Simulation summary

Within optB88-vdW//rev-vdW-DF2, SiH2CH3 adsorbate on RhSi(011) in the MnP structure type (axis setting b < a < c), Si-terminated and precovered with 12.6 Si atoms per nm² (surface cell area 1.58 nm²) (remark: the same calculation in rev-vdW-DF2 missed its lab check on clean surfaces; the search may have missed a lower arrangement of the layer) is found to have a formation energy relative to CH4(g), SiH4(g) and H2(g) of -0.55 eV and an adsorption energy penalty vs. the clean surface (positive = weaker binding) of 0.38 eV.
One N2 molecule in amorphous Na2Si2O5 (at one cell's lowest site, centred 2.44 Å from the nearest atom of the undisturbed glass, closest contact N to Na 2.48 Å, at rest) was studied in r²SCAN+rVV10 (remark: a learned potential made the glass), where its ω_harm of the guest (highest mode, fixed host) equals 2510 cm⁻¹, its 2nd highest harmonic frequency from the guest-only partial Hessian equals 220 cm⁻¹, its 3rd highest harmonic frequency from the guest-only partial Hessian equals 210 cm⁻¹, its harmonic vibrational frequency of the guest's 4th highest mode with the glass atoms frozen equals 150 cm⁻¹, its harmonic vibrational frequency of the guest's 5th highest mode with the glass atoms frozen equals 150 cm⁻¹ and its harmonic vibrational frequency of the guest's 6th highest mode with the glass atoms frozen equals 90 cm⁻¹.
Within HSE06, a Si atom (bonded to 2 Si at 2.37 Å and 1 Ge at 2.56 Å; 2.0 Å from the defect's centre; 0.8 Å into the Si from the interface) at a Si vacancy (charge 0; 0.7 Å into the Si0.5Ge0.5 from the interface) in a stack of pseudomorphic Si0.5Ge0.5 on Si(001) (remark: one small model of the interface) is found to have a q_IAO(Si) in the ground state of 0.01 e.
Within r²SCAN, Si at the Σ27 (115)[1-10] symmetric tilt grain boundary in fcc Cu (substituting for Cu 1.0 Å from the boundary plane, one solute atom per 1.00 nm²) (remark: this method missed its lab check) is found to have a segregation energy ΔE_seg from a bulk Cu substitutional site (negative if bound) of -0.13 eV.
The bound O–vacancy pair, with the vacancy on the B site, in HfB2 in P6/mmm (O coordinated by 1 B) was studied in RPBE on rescaled r²SCAN geometries (remark: not checked against measurements), where its interstitial O–vacancy binding energy without zero-point correction (positive = attractive) equals 2.85 eV and its O–vacancy binding energy (relative to interstitial O, positive for attraction, with r2SCAN ZPE correction) equals 2.89 eV.
The 20 non-hydroxyl O atoms (those within 4 Å of the defect) at an O vacancy holding two H (charge +2; as one H on metal and a hydroxyl; the missing O was bonded to 2 Ga and 1 Zn; nearest metals Ga at 1.9 Å, Ga at 1.9 Å, Ga at 2.9 Å, Zn at 3.0 Å and Zn at 3.3 Å) in a-GaZnO (Ga:Zn = 1:2) was studied in r²SCAN (remark: not checked against measurements; a learned potential made the glass; without the cell's charged background, about 0.2 eV higher per unit of positive charge), where its average defect-induced change in the initial-state O 1s binding energy of the same atoms equals 0.16 eV.
An N atom (in C4H10N; bonded to 2 C, and to 2 Mo of the surface) of reacted Hf(NEt2)4 (split into C12H30HfN3 (on O) and C4H10N (on Mo)) on half-monolayer (2×1) phase of O in triply coordinated sites on Mo(110) (areal coverage of 0.55 per square nanometer) was studied in r²SCAN ΔSCF on r²SCAN+rVV10 geometries (remark: not checked against measurements; other products may be lower), where its core-level N 1s binding-energy shift (relative to N bonded to 2 C and Hf in gaseous Hf(NEt2)4, after adding the adsorbate-free surface's work function) equals 0.55 eV, its initial-state part of the N 1s shift (relative to N bonded to 2 C and Hf in gaseous Hf(NEt2)4, after adding the adsorbate-free surface's work function) equals 2.87 eV and its final-state (screening) part of the N 1s shift (relative to N bonded to 2 C and Hf in gaseous Hf(NEt2)4, after adding the adsorbate-free surface's work function) equals -2.32 eV.
A Ga atom (bonded to 4 O at 1.81 to 1.94 Å) in a-GaZnO (Ga:Zn = 1:5) (quenched structure 4, no defects) was studied in LAK on r²SCAN geometries (remark: such values missed their lab check; a learned potential made the glass), where its ⁷¹Ga QCC (C_Q) equals 21.1 MHz.
Within optB88-vdW//rev-vdW-DF2, loss of the acetylacetonate ligand from Ir(acac)(CO)2* to give Ir(CO)2* + acac* on Ir(111) bearing 15.5 preadsorbed Zn per nm² (1.61 nm² cell, acac: acetylacetonate) (remark: the same calculation in rev-vdW-DF2 missed its lab check on clean surfaces' barriers; DFT didn't follow the whole path; it binds differently on the clean surface) is found to have a TS energy shift, covered minus clean surface, gas-referenced of 1.51 eV.
Within ωB97M-V/C-PCM//B3LYP-D4, the aqueous-phase H2O2 oxidation of the SiH2(SiH3)-SiH3 cluster model of Si at its Si-Si bond (stepwise oxidative pathway, 1 M etchant, 6 added explicit waters) (remark: this method missed its lab check) is found to have a Δ‡G at 25 °C (greatest increase from the reactants or any preceding local minimum) of 133.5 kJ mol⁻¹ and a log10 of the pseudo-first-order Eyring rate constant per bond in s⁻¹ at 25 °C and 1 mol/L etchant of -10.6.
The reaction Ga-O + CH3OH → Ga-OCH3 + H-O of one molecule with one Ga-O bond in amorphous InGaZnO4 (at one 1.86 Å bond picked as typical, with the attacked Ga bonded to 5 O, and the leaving O to 2 Ga, 1 In and 1 Zn at angles of 91°, 100° and 158° to the bond, with the molecule beside it, before it reacts) was studied in r²SCAN+rVV10 (remark: a learned potential made the glass; other bonds change too), where its net Bader charge of the gallium atom under attack equals 1.97 e, its Bader effective charge of the departing O atom equals -1.27 e, its Bader charge on the O atom of the molecule equals -1.24 e and its q_Bader(transferred H) equals 0.65 e.
Within r²SCAN+rVV10 on rescaled rev-vdW-DF2 geometries, subsurface interstitial Si under the Rh(110) surface (1.6 Si atoms/nm², most stable site 2.15 to 4.3 Å deep) (remark: the same calculation in rev-vdW-DF2 missed its lab check on pure metals; metastable, as a structure with a displaced host atom lies over 1 eV lower) is found to have an absorption energy (Si taken from solid Si, negative if exothermic) of 1.81 eV and an energy with respect to surface-adsorbed Si of 3.88 eV.